[optB88-vdW//rev-vdW-DF2] CCCCC* → CCCC* + C* on Si-terminated tetragonal MoSi2(112) (remark: not checked against measurements; the surface itself rearranges): reaction energy for separately adsorbed reactants and products = 0.86 eV
[DD-RSH-CAM] ceria (CeO2) (Fm-3m, no. 225), interstitial Cl atom (remark: a lower state may be missing; r2SCAN misplaces the host's 4f levels; this method missed its lab check): transition level (3+/+) above Ev = 1.51 eV, transition level (3+/+) below Ec = 3.62 eV, transition level (+/-) above Ev = 2.04 eV, transition level (+/-) below Ec = 3.09 eV
[LAK on r²SCAN geometries] amorphous phase of In-Ga-Zn-O with 3:1:2 cation stoichiometry, In atom (neighbours O at 2.04, 2.09, 2.11, 2.15 and 2.32 Å; nearest metal Zn at 3.16 Å; 5.11 Å from the defect) at an O vacancy (charge +1; the missing O was bonded to 3 In and 1 Zn; nearest metals Zn at 1.7 Å, In at 2.1 Å, In at 2.4 Å, In at 2.7 Å and In at 3.4 Å) (remark: not checked against measurements; a learned potential made the glass; it may ionize in a larger cell; the isotropic part lacks core polarization; this form is never the stable one in HSE06): isotropic hyperfine interaction with the indium-115 nucleus = 88.0 MHz, ¹¹⁵In hyperfine coupling tensor principal component (smallest in magnitude) = 86.0 MHz, ¹¹⁵In HFCC (intermediate-magnitude principal component) = 87.0 MHz, ¹¹⁵In hyperfine interaction along the principal axis of strongest coupling = 90.0 MHz
[ωB97M-V//ωB97X-D3(BJ)] gas-phase dissociative electron attachment e⁻ + Si(vinyl)Cl → Si(vinyl) + Cl⁻ (remark: not checked against measurements): thermodynamic threshold (T = 0 K) = 1.02 eV
[DFT (r2SCAN)] amorphous InGaZnO4 of low density (4.75 g/cm³), Ga atom (bonded to 4 O; 3.87 Å from the defect) at interstitial H (charge -1; as H on metal; nearest metals Ga at 1.7 Å, Zn at 1.7 Å, Zn at 3.4 Å, In at 3.6 Å and Zn at 3.6 Å) (remark: not checked against measurements; a learned potential made the glass; usually not the lowest form at this charge; without the cell's charged background, about 0.2 eV higher per unit of positive charge; with the core hole its sign may differ): Ga 1s binding energy shift without final-state effects, relative to the Ga average in the defect-free film = 0.02 eV, defect-induced initial-state shift in the Ga 1s binding energy of the same atom = -0.27 eV
[harmonic transition-state theory on RPBE//rev-vdW-DF2] decomposition of surface-bound H2 to 2 surface-bound hydrogen atoms on the Ru(10-11) facet (remark: it probably has a faster way to split): decadic logarithm of the forward rate coefficient in s⁻¹ at 200 °C = 13.0, decadic logarithm of the forward rate coefficient in s⁻¹ at 300 °C = 13.0, decadic logarithm of the forward rate coefficient in s⁻¹ at 400 °C = 13.0, log10 of the reverse rate coefficient in s⁻¹ per surface site at 300 °C, for unit coverages of the reacting species = 7.2, log10 of the fraction of gas-phase collisions with the surface that lead to reaction at 300 °C = 0.0
[hybrid DFT (HSE06)] monoclinic hafnium oxide, Ru on the Hf site, charge -1, spin 1/2, about C1 symmetry, nucleus: O with 3 Hf at 2.08 to 2.13 Å, 2.66 Å from the atom with the most spin: p-orbital spin population in the atom's PAW sphere = 0.032 electrons
[r²SCAN+rVV10] polar orthorhombic (Pca21) ZrO2 with Si on 6.25% of the cation sites, (001) film at -3% biaxial strain, one quasi-random Zr30Si2O64 cell, single domain, axis 1 the long one and 3 along the polarization as counted from fluorite (remark: not checked against measurements): elastic stiffness constant C11 = 440 GPa, elastic stiffness constant C22 = 360 GPa, elastic stiffness constant C33 = 353 GPa, elastic stiffness constant C23 = 154 GPa, elastic stiffness constant C13 = 134 GPa, elastic stiffness constant C12 = 202 GPa
[rev-vdW-DF2 on r²SCAN+rVV10 geometries] one Zn atom on free-standing monolayer 1H-WS2 with a vacancy of one W and three of its S neighbours (cut from the upper face) (remark: not checked against measurements; leaving the opening costs more): through-sheet diffusion barrier from above, starting at the landing site = 0.18 eV, Ea for penetration of the sheet from below, from the landing site = 0.10 eV
[DFT (r2SCAN)] cubic gallium phosphide, interstitial F atom: net atomic charge of F from Bader analysis, defect charge state +1 = -0.83 e, net atomic charge of F from Bader analysis, defect charge state -1 = -0.84 e
[rev-vdW-DF2] AlCl3 on Al/Ni-terminated NiAl(110) with 12.8 preadsorbed Al atoms/nm², A = 0.94 nm²: shortest adsorbate-surface Al-Al bond length = 2.59 angstrom, shortest Cl–Al bond length between adsorbate and surface = 2.39 angstrom, longest Al–Cl bond in the adsorbed species = 2.29 angstrom
[ωB97M-V//r²SCAN+rVV10 with a CCSD(T) cluster correction] otherwise H-saturated Si(110), reaction Ge2H5* → GeH* + GeH4(g) (elimination from an adsorbed fragment; the group's GeH3 leaves with one of its own H atoms) at two bonded surface atoms (Si-Ge2H5 and Si-H), in-plane supercell area 1.25 nm² (remark: not checked against measurements): E_act = 1.69 eV, ΔE‡_rev (adsorbed products) = 0.24 eV, overall kinetic barrier for reaction and desorption (largest cumulative climb between any state and a later one) = 1.83 eV
[scalar-relativistic PBE0] Cu + Zr system (two neutral atoms in free space), lowest-lying state found, measured from the free-atom dissociation limit (remark: not checked against measurements): interaction energy at a separation of 2 Å = -0.394 eV, interaction energy at a separation of 2.2 Å = -1.405 eV
[DFT (LDA)] vacancy-containing SrHfO3 perovskite (1 Hf-site and 2 O-site vacancies in 8 formula units), most stable configuration found, fully relaxed, P1 symmetry, pseudocubic a ≤ b ≤ c (remark: not checked against measurements; includes local shifts around the defects): average polar displacement of Hf along a = 0.071 angstrom, mean Hf polar displacement along the b axis = 0.047 angstrom, average c-axis polar displacement of hafnium atoms = 0.017 angstrom, P_ion (formal charges) = 18.8 μC cm⁻²
[PBEsol ΔSCF on r²SCAN+rVV10 geometries] Ir(111) slab with a p(2×2) array of O adatoms in threefold fcc positions (¼ monolayer), surface Ir atom (bonded to O and 9 Ir, and to B of the adsorbate; 1.1 Å below the adsorbate-free surface's top heavy atom) beside intact adsorbed BH3, at a coverage of 0.98/nm² (remark: its lab check passed, but had no case like this; at best metastable, as a reacted form is lower): Ir 4f7/2 core-level binding energy (CLBE, Fermi-level reference, aligned to one measured peak) = 60.86 eV, ΔBE(Ir 4f7/2) vs. the substrate peak = 0.05 eV
[r²SCAN+rVV10] α-cristobalite SiO2(101) with a single-silanol density of 4.9 nm⁻², band of the Si-O stretch of OH bonded to Si (mixed with the bend of CH bonded to two C and Hf; motion of the slab's own bonds; the lower in wavenumber of 2 such; 2 modes per cell) at the reacting site after the step O-H* + HfCp(NMe2)3 → O-Hf(C5H5)(NMe2)2* + HNMe2, 1.6 nm² per periodic cell (remark: such values missed their lab check in r2SCAN+rVV10; the product may have lower forms): intensity-weighted mean harmonic frequency = 910 cm⁻¹